crystal; case; method; remark; log10 A (s⁻¹), reaction from the adsorbed state, 250 °C; decadic logarithm of the rate coefficient in s⁻¹ for reaction out of the adsorbed state at 250 °C
clean (110) facet of Mo; "reaction MeSH → SMe* + H* (by S-H scission; MeSH = methanethiol), 1.12 nm² surface unit cell, gas-phase pressure of 10 Pa"; transition-state theory on r2SCAN+rVV10; "this method missed its lab check on sticking probabilities; with estimated vibrations"; 13.8; 12.0
amorphous Si₃N₄ surface with 4.3 NH₂ nm⁻² and 4.3 NH nm⁻²; "reaction N-[C2H6ClSi]* + Hf(NMe2)4 → N-Hf(NMe2)3* + [C2H6ClSi]NMe2 (Hf(NMe2)4 = tetrakis(dimethylamido)hafnium) at a full inhibitor layer of dichlorodimethylsilane (bound by SiMe2Cl2 + H* → SiC2H6Cl* + HCl; 2.6 per nm²), less one molecule per cell,, 1.16 nm² surface unit cell, gas-phase pressure of 10 Pa"; transition-state theory on r2SCAN+rVV10; "not checked against measurements; a higher saddle may lie on the way; an unconfirmed saddle; its edge-sharing tetrahedra may be unusually reactive; one patch of a glass that a learned potential made; the slab has a lower form; with estimated vibrations"; 9.1; -19.0
bare a-Al₂O₃; "reaction Hf(NMe2)4 → Hf(NMe2)3* + NMe2* (Hf(NMe2)4 = tetrakis(dimethylamido)hafnium) at a full inhibitor layer of (dimethylamino)trimethylsilane (bound by SiMe3(NMe2) → SiC4H12N* + CH3*; 0.9 per nm²), 1.11 nm² surface unit cell, gas-phase pressure of 10 Pa"; transition-state theory on r2SCAN+rVV10; "not checked against measurements; an unconfirmed saddle; one patch of a glass that a learned potential made; with estimated vibrations"; 8.7; -4.4
clean (0001) facet of Ru; "reaction RuO4 → RuO3* + O* at a full inhibitor layer of hexanethiol (bound by HexSH → C6H13S* + ½ H2; 5.7 per nm²), 1.57 nm² surface unit cell, gas-phase pressure of 10 Pa"; transition-state theory on r2SCAN+rVV10; "not checked against measurements; each molecule is taken to wait as the bound ion; from a constrained structure, not a true saddle; other bonds change too; the adsorbed precursor is ionized, so this holds only at about one per cell; the inhibitors move aside, over an unknown barrier; the top may be a constrained point on the way into the layer; with estimated vibrations"; 12.1; 2.8
clean (110) facet of W; "reaction [C2H5O]* + Mo(NtBu)2(NMe2)2 → NMe2* + [C2H5O]Mo(NtBu)2(NMe2) (Mo(NtBu)2(NMe2)2 = bis(tert-butylimido)bis(dimethylamido)molybdenum) at a full inhibitor layer of ethanol (bound by EtOH → C2H5O* + ½ H2; 6.7 per nm²), less one molecule per cell,, 1.48 nm² surface unit cell, gas-phase pressure of 10 Pa"; transition-state theory on r2SCAN+rVV10; "not checked against measurements; a higher saddle may lie on the way; an inhibitor lifts off the surface, over an unknown barrier; an unconfirmed saddle; the reference layer relaxed to a lower form; with estimated vibrations"; 9.3; -19.9
amorphous SiO2 with 4.1 OH per nm², carrying the product of O-H* + Mo(cht)(CO)3 → O-Mo(CO)3(cht·H)*; reaction Mo(CO)3(cht·H)* + H2 → Mo(CO)2(cht·H)(H2)* + CO, 1.45 nm² surface unit cell, gas-phase pressure of 10 Pa; transition-state theory on r2SCAN+rVV10; "not checked against measurements; from a constrained structure, not a true saddle; one patch of a glass that a learned potential made; the slab has a lower form; with estimated vibrations"; 10.5; -1.9
(2×1)-reconstructed Si₀.₅Ge₀.₅(100) with each dimer atom capped by one Cl; reaction Si2H6 → SiH2(SiH3)* + H* (opening one of the surface's Si-Ge bonds), 1.22 nm² surface unit cell, gas-phase pressure of 10 Pa; transition-state theory on r2SCAN+rVV10; "this method missed its lab check on sticking probabilities; a lower path may exist; a lower, reacted state exists; one random arrangement of the alloy; with estimated vibrations"; 11.1; -7.1
bare (100) face of TiN; "reaction [C2H6N]* + Mo(C6H6)2 → [C2H6N]Mo(C6H6)* + C6H6 at a full inhibitor layer of bis(dimethylamino)dimethylsilane (bound by SiMe2(NMe2)2 → SiC4H12N* + C2H6N*; 1.1 per nm²), 1.78 nm² surface unit cell, gas-phase pressure of 10 Pa"; transition-state theory on r2SCAN+rVV10; "not checked against measurements; from a constrained structure, not a true saddle; its electronic state is in doubt; the true top may be higher; with estimated vibrations"; 12.7; -6.5
a-HfO₂ with an OH site density of 6.7 sites/nm²; "reaction O-[C6H11]* + HfCl4 → O-HfCl3* + [C6H11]Cl at a full inhibitor layer of 3-hexyne (bound by hexyne + H* → C6H11*; 2.5 per nm²), 1.19 nm² surface unit cell, gas-phase pressure of 10 Pa"; transition-state theory on r2SCAN+rVV10; "not checked against measurements; from a constrained structure, not a true saddle; one patch of a glass that a learned potential made; with estimated vibrations"; 13.1; -7.2
hydroxylated m-ZrO₂(1̄11) surface (4.5 bridging OH/nm²); "reaction hexyne → C6H10* (in which its C bonds to the surface's O; hexyne = 3-hexyne), 1.33 nm² surface unit cell, gas-phase pressure of 10 Pa"; transition-state theory on r2SCAN+rVV10; "this method missed its lab check on sticking probabilities; with estimated vibrations"; 10.8; -1.1
bare Pt(111); "reaction Hf(NMe2)4 → C8H23HfN4* + H* (by C-H scission; Hf(NMe2)4 = tetrakis(dimethylamido)hafnium) at a full inhibitor layer of acetylacetone (enol) (bound by Hacac → C5H7O2* + ½ H2; 2.4 per nm²), 1.67 nm² cell, gas at 10 Pa"; transition-state theory on r2SCAN+rVV10; "not checked against measurements; with estimated vibrations"; 13.1; 7.9
clean (111) facet of Cu; "reaction Ru(EtCp)2 → Ru(EtCp)* + EtCp* (Ru(EtCp)2 = bis(ethylcyclopentadienyl)ruthenium) at a full inhibitor layer of butylphosphonic acid (bound by BuPO3H2 → PC4H10O3* + ½ H2; 5.4 per nm²), less one molecule per cell,, 1.48 nm² surface unit cell, gas-phase pressure of 10 Pa"; transition-state theory on r2SCAN+rVV10; "not checked against measurements; a surface atom is drawn up, over an unknown barrier; from a constrained structure, not a true saddle; the inhibitors move aside, over an unknown barrier; the reference layer relaxed to a lower form; with estimated vibrations"; 13.9; -25.9